Computed values

Crystal & Space group & expt. & Theory & Result \\
\hline
Pu$_4$Ge$_3$ & I$\bar{4}$3d & - & r2SCAN & density 11.65 g/cm³; energy above competing phases 27 meV/atom; cohesive energy 4.19 eV/atom; states at Fermi level 0.89 per eV per atom \\
BeSi3As2 & P-4m2 & - & r2SCAN & density 3.47 g/cm³; energy above competing phases 11 meV/atom; cohesive energy 4.11 eV/atom \\
ScZr4N4 & I4/m & - & r2SCAN & density 6.41 g/cm³; energy above competing phases 44 meV/atom; cohesive energy 6.88 eV/atom; states at Fermi level 0.37 per eV per atom \\
Rb$_3$TaTe$_4$ & Pnma & - & r2SCAN+rVV10 & density 4.72 g/cm³; energy above competing phases -70 meV/atom; cohesive energy 3.58 eV/atom \\
LaTiN$_2$ & P4/nmm & - & PBEsol & density 6.38 g/cm³; energy above competing phases 63 meV/atom; states at Fermi level 0.34 per eV per atom \\
Mo2BC & Cmcm & density = 8.74 g/cm³ (from unit cell) & PBEsol & density 8.76 g/cm³; energy above competing phases 52 meV/atom; states at Fermi level 0.36 per eV per atom \\
Ca$_2$AgSi$_3$ & Fmmm & - & r2SCAN & density 3.51 g/cm³; cohesive energy 4.02 eV/atom; states at Fermi level 0.126 per eV per atom \\
Hf$_3$TaNi$_4$InSn$_3$ & P$\bar{4}$m2 & - & r2SCAN & density 10.70 g/cm³; energy above competing phases 32 meV/atom; cohesive energy 5.35 eV/atom \\
La2CoHfO6 & P21/c & - & r2SCAN+U & density 7.65 g/cm³; energy above competing phases 2 meV/atom \\
BaPtAs & P$\bar{6}$m2 & - & r2SCAN & density 8.65 g/cm³; energy above competing phases 21 meV/atom; cohesive energy 4.66 eV/atom; states at Fermi level 0.55 per eV per atom \\
Cu3TaSeS3 & R3m & - & r2SCAN & density 5.37 g/cm³; energy above competing phases -1 meV/atom; cohesive energy 4.56 eV/atom \\
CdI2-type SiS2 & P-3m1 & SiS2 (Ibam): density = 2 g/cm³ & optB86b-vdW & density 2.79 g/cm³; energy above competing phases 55 meV/atom \\
hafnia (HfO$_2$) & Pbcn & HfO2 (monoclinic, P21/c): cohesive energy = 7.6959 eV per atom (0 K); HfO2 (tetragonal, P42/nmc): density = 10010 kg/m³ & r2SCAN & density 9.51 g/cm³; energy above competing phases 27 meV/atom; cohesive energy 7.79 eV/atom \\
monoclinic zirconium dioxide & P2$_1$/c & density = 5.7 g/cm³ (monoclinic), cohesive energy = 7.562 eV per atom (monoclinic, 0 K) & r2SCAN & density 5.78 g/cm³; energy above competing phases -364 meV/atom; cohesive energy 7.53 eV/atom \\
La5Cu3GaSi4BrF & R-3m & - & r2SCAN+rVV10 & density 5.79 g/cm³; energy above competing phases 29 meV/atom; cohesive energy 5.07 eV/atom; states at Fermi level 0.49 per eV per atom \\
La$_8$SiTe$_7$ & Fm$\bar{3}$m & - & r2SCAN+rVV10 & density 6.30 g/cm³; energy above competing phases 2 meV/atom; cohesive energy 5.27 eV/atom; states at Fermi level 0.55 per eV per atom \\
BaPd3S & Pm-3m & - & r2SCAN & density 7.72 g/cm³; energy above competing phases 280 meV/atom; cohesive energy 4.15 eV/atom \\
Ba$_2$InAs$_2$F & P2$_1$2$_1$2$_1$ & - & r2SCAN+rVV10 & density 5.60 g/cm³; cohesive energy 4.24 eV/atom \\
Ta$_2$CoNiGe$_2$ & Pmn2$_1$ & - & r2SCAN & density 12.41 g/cm³; energy above competing phases 64 meV/atom; cohesive energy 5.91 eV/atom; states at Fermi level 0.39 per eV per atom \\
Zr$_3$Au$_4$Sn$_4$ & Immm & - & r2SCAN & density 10.77 g/cm³; energy above competing phases 226 meV/atom; cohesive energy 4.24 eV/atom; states at Fermi level 0.48 per eV per atom \\
Cu$_7$Se$_4$ & I4$_1$/amd & - & r2SCAN & density 6.89 g/cm³; energy above competing phases 31 meV/atom; cohesive energy 3.54 eV/atom; states at Fermi level 0.55 per eV per atom \\
C4H4O4N4 & Pna21 & - & r2SCAN+rVV10 & density 1.80 g/cm³; energy above competing phases 618 meV/atom; cohesive energy 4.52 eV/atom \\
Bi2O3 & R3 & Bi2O3 (P21/c): cohesive energy = 3.61 eV per atom (heats of formation); Bi2O3 (bismite, P21/c): density = 9 g/cm³ & r2SCAN & density 9.15 g/cm³; energy above competing phases 18 meV/atom; cohesive energy 3.88 eV/atom \\
ordered Hg$_{0.25}$Zn$_{0.75}$S & I$\bar{4}$2m & - & r2SCAN & density 5.19 g/cm³; energy above competing phases 18 meV/atom; cohesive energy 2.85 eV/atom \\
Mg$_2$NiB$_6$ & Pbam & - & r2SCAN & density 3.59 g/cm³; energy above competing phases 24 meV/atom; cohesive energy 5.21 eV/atom; states at Fermi level 0.20 per eV per atom \\
HgZn$_2$Si$_3$As$_6$ & I2$_1$2$_1$2$_1$ & - & r2SCAN & density 5.37 g/cm³; energy above competing phases 23 meV/atom; cohesive energy 3.08 eV/atom \\
Lu$_3$C & P$\bar{3}$m1 & - & r2SCAN+D4 & density 9.79 g/cm³; energy above competing phases 26 meV/atom; states at Fermi level 0.52 per eV per atom \\
CaTa2O6 & Pmc21 & - & r2SCAN & density 7.12 g/cm³; cohesive energy 7.13 eV/atom \\
Cs2LiPO4 & F-43m & - & r2SCAN & density 4.62 g/cm³; energy above competing phases 29 meV/atom; cohesive energy 4.63 eV/atom \\
PtTi2O6 & P42/mnm & - & r2SCAN & density 6.73 g/cm³; energy above competing phases 25 meV/atom; cohesive energy 5.97 eV/atom \\
Ti$_7$SnNb$_4$O$_{26}$ & P2/m & - & r2SCAN & density 4.22 g/cm³; energy above competing phases 40 meV/atom; cohesive energy 6.58 eV/atom \\
Ti$_4$AgGa$_7$Al$_4$ & P4/mmm & - & r2SCAN & density 6.03 g/cm³; energy above competing phases 33 meV/atom; cohesive energy 3.87 eV/atom; states at Fermi level 0.38 per eV per atom \\